First-principles data

methylated amorphous SiO2 with 2.8 Si-CH3/nm² and 1.4 OH/nm² (model of SiOCH), reaction O-[C6H15Si]* + Ru(EtCp)2 → O-Ru(EtCp)* + [C6H15Si]EtCp (Ru(EtCp)2 = bis(ethylcyclopentadienyl)ruthenium) at a full inhibitor layer of butyl(dimethylamino)dimethylsilane (bound by SiMe2(nBu)(NMe2) + H* → SiC6H15* + C2H7N; 0.7 per nm²), 1.45 nm² slab cell, gas phase at 10 Pa
functional: transition-state theory on r2SCAN+rVV10
remark: not checked against measurements; a higher saddle may lie on the way; from a constrained structure, not a true saddle; one patch of a glass that a learned potential made; the slab may have a lower form; with estimated vibrations
common logarithm of the net per-site reaction rate in s⁻¹ at 150 °C, competition from other reactions ignored: -39.3
common logarithm of the net per-site reaction rate in s⁻¹ at 250 °C, competition from other reactions ignored: -31.2
common logarithm of the net per-site reaction rate in s⁻¹ at 350 °C, competition from other reactions ignored: -26.1

a-HfO2 (6.7 OH/nm²), reaction Hf(NMe2)4 → HfC8H24N4(H)* (in which the surface's O-H bond parts, with what it took from the surface in brackets; Hf(NMe2)4 = tetrakis(dimethylamido)hafnium) at a full inhibitor layer of hexanethiol (bound by HexSH + OH* → C6H13S* + H2O; 4.2 per nm²), 1.19 nm² slab cell, gas phase at 10 Pa
functional: transition-state theory on ωB97M-V//r2SCAN+rVV10
remark: not checked against measurements; one patch of a glass that a learned potential made; other bonds change too; the product can fall back, so it assumes a further step that takes 1 s; with estimated vibrations
common logarithm of the net per-site reaction rate in s⁻¹ at 150 °C, competition from other reactions ignored: -17.3
common logarithm of the net per-site reaction rate in s⁻¹ at 250 °C, competition from other reactions ignored: -15.6
common logarithm of the net per-site reaction rate in s⁻¹ at 350 °C, competition from other reactions ignored: -15.9

Ru(0001) (clean surface), reaction Hf(NEtMe)4 → Hf(NEtMe)3* + NEtMe* (Hf(NEtMe)4 = tetrakis(ethylmethylamido)hafnium) at a full inhibitor layer of 3-hexyne (bound by hexyne → C6H9* + ½ H2; 3.2 per nm²), less one molecule per cell,, 1.57 nm² slab cell, gas phase at 10 Pa
functional: transition-state theory on r2SCAN+rVV10
remark: not checked against measurements; a structure isn't fully relaxed; from a constrained structure, not a true saddle; the final products' energy is unknown; with estimated vibrations
common logarithm of the net per-site reaction rate in s⁻¹ at 150 °C, competition from other reactions ignored: -23.2
common logarithm of the net per-site reaction rate in s⁻¹ at 250 °C, competition from other reactions ignored: -20.1
common logarithm of the net per-site reaction rate in s⁻¹ at 350 °C, competition from other reactions ignored: -17.9

amorphous Si3N4 surface with 4.3 NH2 nm⁻² and 4.3 NH nm⁻², reaction N-H* + butanal → N-(butanal·H)*, 1.16 nm² slab cell, gas phase at 10 Pa
functional: transition-state theory on ωB97M-V//r2SCAN+rVV10
remark: r2SCAN+rVV10 missed its lab check on sticking probabilities; includes a surface proton's move; its edge-sharing tetrahedra may be unusually reactive; one patch of a glass that a learned potential made; the product can fall back, so it assumes a further step that takes 1 s; the slab has a lower form; with estimated vibrations
common logarithm of the net per-site reaction rate in s⁻¹ at 150 °C, competition from other reactions ignored: -14.9
common logarithm of the net per-site reaction rate in s⁻¹ at 250 °C, competition from other reactions ignored: -14.9
common logarithm of the net per-site reaction rate in s⁻¹ at 350 °C, competition from other reactions ignored: -14.8
common logarithm of the net per-site reaction rate in s⁻¹ at 450 °C, competition from other reactions ignored: -14.8

W(110) (clean surface), reaction [C4H12NSi]* + Hf(NMe2)4 → NMe2* + [C4H12NSi]Hf(NMe2)3* (Hf(NMe2)4 = tetrakis(dimethylamido)hafnium) at a full inhibitor layer of bis(dimethylamino)dimethylsilane (bound by SiMe2(NMe2)2 → SiC4H12N* + C2H6N*; 1.3 per nm²), 1.48 nm² slab cell, gas phase at 10 Pa
functional: transition-state theory on rev-vdW-DF2//r2SCAN+rVV10
remark: not checked against measurements; from a constrained structure, not a true saddle; the final products' energy is unknown; with estimated vibrations
common logarithm of the net per-site reaction rate in s⁻¹ at 150 °C, competition from other reactions ignored: -36.2
common logarithm of the net per-site reaction rate in s⁻¹ at 250 °C, competition from other reactions ignored: -30.6
common logarithm of the net per-site reaction rate in s⁻¹ at 350 °C, competition from other reactions ignored: -26.7

amorphous Al2O3 with 7.2 OH per nm², reaction iPrOH → OiPr* + H* (by O-H scission; iPrOH = isopropanol), 1.11 nm² cell, gas at 10 Pa
functional: transition-state theory on ωB97M-V//r2SCAN+rVV10
remark: r2SCAN+rVV10 missed its lab check on sticking probabilities; one patch of a glass that a learned potential made; the product can fall back, so it assumes a further step that takes 1 s; the product is barely a minimum; the slab has a lower form; with estimated vibrations
common logarithm of the net per-site reaction rate in s⁻¹ at 150 °C, competition from other reactions ignored: -7.6
common logarithm of the net per-site reaction rate in s⁻¹ at 250 °C, competition from other reactions ignored: -8.1
common logarithm of the net per-site reaction rate in s⁻¹ at 350 °C, competition from other reactions ignored: -9.0
common logarithm of the net per-site reaction rate in s⁻¹ at 450 °C, competition from other reactions ignored: -9.7